Formula & Space group & Case & Functional & Result \\
\hline
monoclinic Rb$_2$PdCl$_4$F$_2$ & C2/m, monoclinic & Cu dopant on a Pd site, 1-in-4 replacement & DFT (r2SCAN) & lattice constant a 11.86 Å; lattice constant b 6.691 Å; lattice constant c 6.900 Å; mean distance from the doped site to its 2 nearest neighbours 1.897 Å; change in volume per atom -1.081 % \\
tetragonal platinum gallium silicide (Pt$_4$GaSi) & P4/mmm, tetragonal & Ge dopant on a Ga site, 1-in-4 replacement & DFT (r2SCAN) & substitution energy 0.6 eV \\
HfSnS3Se & Imm2 & (110) surface, 10.4 Å film & r²SCAN+SOC & ionization potential 6.2 eV \\
triclinic intermetallic Ta$_{10}$Nb$_3$ (0 1 0) & P$\bar{1}$, triclinic & thickness t = 16.2 Å & DFT (PBEsol) & density of states within about 0.2 eV of the Fermi level 1.301 states/eV per atom \\
cubic rubidium potassium sodium antimonide (RbKNaSb) & F$\bar{4}$3m, cubic & - & DFT (PBEsol) & bulk modulus 16 GPa \\
hexagonal intermetallic YZrCu$_2$Ga$_2$ (11$\bar{2}$0) & P$\bar{6}$m2, hexagonal & thickness t = 6.4 Å & optB88-vdW & density of states within about 0.2 eV of the Fermi level 0.971 states/eV per atom \\
NbRh5Si & P4/mmm & neutral Rh-on-Si antisite, 28-atom cell, from the pure elements & DFT (r2SCAN) & formation energy 5.0 eV \\
tetragonal iron aluminum silicide (FeAl$_3$Si$_2$) & I4cm, tetragonal & neutral Fe monovacancy, 24-atom simulation cell & hybrid DFT (HSE06) & density of states within about 0.4 eV of the Fermi level 0.260 states/eV per atom \\